DFT results

Within GGA-PBEsol, an isolated Bi solute atom in CNZr<sub>2</sub> (space group R-3m) is found to have a solution energy of Bi on the Zr site of 4.78 eV, a ΔH<sub>sol</sub>(Bi on Zr site) at saturation of 4.78 eV and a Bi_Zr defect relaxation volume ΔV<sub>rel</sub> of 8.1 Å3.